Computed values

dielectric-dependent PBE0 predicts that amorphous Sr0.7Al0.3O0.84N0.21 on 4H-SiC (remark: a learned potential made the glass) has a computed insulator gap of 3.107 eV.